Calculated properties

The reaction W(CO)6 → W(CO)5* + CO at a full inhibitor layer of (dimethylamino)trimethylsilane (bound by SiMe3(NMe2) + H* → SiC3H9* + C2H7N; 2.8 per nm²), less one molecule per cell, on amorphous SiO2 with 4.1 OH per nm² (1.45 nm² cell) was studied in rev-vdW-DF2//r²SCAN+rVV10 (remark: not checked against measurements; one patch of a glass that a learned potential made; the slab has a lower form), where its apparent barrier (transition state vs. separated reactants) equals 1.20 eV, its ΔE‡ (from the adsorbed state) equals 1.71 eV, its change in transition-state energy on inhibition, inhibited minus uninhibited, most favourable site on each surface equals 0.49 eV, its reaction energy from the separated reactants to the adsorbed products equals 0.88 eV and its reaction energy including product desorption, relative to the separated reactants equals 1.02 eV.
Within r²SCAN-D4/SMD//B3LYP-D4, the Si–N scission of a water-solvated silicon nitride cluster (Si(NH2)(OH)2-NHSiH3) by HF in combination with the H3O⁺ cation (3 further explicit waters, etchant at 1 mol/L, its parts already together, associative path) (remark: this method missed its lab check; no saddle was found, so a constrained structure stands in for it) is found to have a Gibbs free energy of TS3 (Si-N bond cleavage) relative to the separated reactants at 25 °C of -55.3 kJ/mol.
Within r²SCAN, interstitial hydrogen in amorphous gallium zinc oxide (Ga:Zn = 1:1) (mean over sites) (remark: a learned potential made the glass; not checked against measurements; the RPA puts such levels lower in energy) is found to have a thermodynamic transition level (+1/-1) below EC (only the hydride considered at q = -1) of -0.56 eV.
the reactant complex of the gas-phase abstraction Ir(MeCp)(cod) + H → Ir(cyclo[CH2CH2CHCHCH2CHCHCH])(MeCp) + H2 (doublet; cod: 1,5-cyclooctadiene) was studied in PBE0-D3(BJ)//ωB97X-D3(BJ) (remark: not checked against measurements), where its ΔH(298 K) relative to separated reactants equals -0.9 kJ/mol.
A substitutional Au impurity in elemental silicon-I (charge -1) was studied in HSE (remark: rough, as its electronic state depends on the k-points; the force constants are rough), where its Au self-force constant along the softest principal axis equals 8.0 eV/Å², its Au self-force constant in the principal direction of intermediate stiffness equals 12.2 eV/Å² and its on-site force constant of Au along the stiffest direction equals 12.4 eV/Å².
Sn(OtBu)4 adsorbed on bare Cu(111) (coverage 0.67 per nm², intact) was studied in rev-vdW-DF2 (remark: partly dissociated, with a bond stretched by over 18%; at best metastable, as a reacted form is lower in r2SCAN+rVV10), where its shortest interfacial Sn-Cu bond, adsorbate Sn to substrate Cu equals 2.57 angstrom.
The initial uptake of bis(ethylcyclopentadienyl)ruthenium after the inhibitor 1,2,4-triazole (100 Pa; a full layer wherever it stays) on bare TiN(100) versus amorphous Si3N4 with 4.3 NH2 and 4.3 NH per nm² (precursor at 10 Pa) was studied in transition-state theory on optB88-vdW//r²SCAN+rVV10 (no better than guessing on published processes) (remark: r2SCAN+rVV10 missed its lab check on sticking probabilities; first steps on ideal surfaces, not a film's selectivity; one patch of a glass that a learned potential made; the slab has a lower form; this approach missed its lab check on selectivity; uptake on Si3N4 is rough; uptake on TiN(100) may be too low), where its log₁₀ of the uptake-rate ratio of TiN(100) to Si3N4 at 150 °C equals -14.5, its log₁₀ of the uptake-rate ratio of TiN(100) to Si3N4 at 250 °C equals -11.6 and its log₁₀ of the uptake-rate ratio of TiN(100) to Si3N4 at 350 °C equals -3.4.
Within r²SCAN-D4/SMD//B3LYP-D4, the reaction in which peracetic acid oxidizes the Si–Ge bond of the SiGe model cluster Si(GeH3)3–GeH3 in water (3 further explicit waters, etchant at 1 mol/L, one-step oxidation) (remark: this method missed its lab check; ωB97M-V's barriers for Ge and SiGe are far above those from measured etch rates) is found to have a largest free energy barrier at 25 °C measured from the reactants or any preceding minimum of 89.2 kJ/mol and a log10 of the reaction rate per bond in 1/s from the Eyring equation at 25 °C with 1 M etchant of -2.8.
Within GGA-PBEsol, P on Zn's site in wurtzite ZnO in P63mc (charge +3) is found to have a d_P–O (4 nearest O) of 1.58 angstrom and a P–O stretching force constant for the 4 nearest O neighbors of 23.3 eV/Å².
Within r²SCAN+rVV10, one Cl2 molecule in carbon-doped oxide (SiCOH) with one CH3 for every three Si (amorphous Si30C10O55H30 model) (at one cell's bottleneck, centred 1.52 Å from the nearest atom of the undisturbed glass, closest contact Cl to H 2.46 Å, at the transition state) (remark: the glass is a bond-switching model; a lower path may be missing) is found to have a highest harmonic vibrational wavenumber of the guest in the rigid glass of 550 cm-1, a 2nd highest guest harmonic frequency in the frozen-host approximation of 160 cm-1, a 3rd highest harmonic frequency from the guest-only partial Hessian of 150 cm-1, a harmonic wavenumber ν̃ of the 4th highest guest mode in a rigid glass matrix of 90 cm-1 and a harmonic wavenumber ν̃ of the 5th highest guest mode in a rigid glass matrix of 50 cm-1.
Bis(ethylcyclopentadienyl)ruthenium adsorbed on a full inhibitor layer of methanesulfonic acid (bound by MeSO3H → CH3SO3* + ½ H2; 5.7 per nm²), less one molecule per cell, on bare ruthenium(0001) (1.57 nm² cell) was studied in transition-state theory on rev-vdW-DF2//r²SCAN+rVV10 (remark: not checked against measurements; with estimated vibrations), where its Arrhenius desorption activation energy of the intact molecule at 250 °C equals 0.60 eV, its log10 k_des (k_des in s⁻¹) for desorption of the intact molecule at 150 °C equals 11.1 and its log10 k_des (k_des in s⁻¹) for desorption of the intact molecule at 250 °C equals 12.5.
Within PBEsol on HSE06 geometries, an As atom occupying an O lattice site in m-hafnium dioxide (charge +2, spin 1/2, on the O site with 3 Hf at a mean 2.08 Å, about C1 symmetry, nucleus: O with 3 Hf at 2.03 to 2.14 Å, 2.67 Å from the atom with the most spin) (remark: this charge is never the stable one) is found to have a ¹⁷O isotropic hyperfine coupling constant of -11.4 MHz, an axial component of the ¹⁷O hyperfine tensor, (A∥ − A_iso)/2 of -6.25 MHz, an electric quadrupole interaction constant eQV_zz/h of O-17 of -0.69 MHz and a net spin within the atom's Voronoi cell of 0.043 electrons.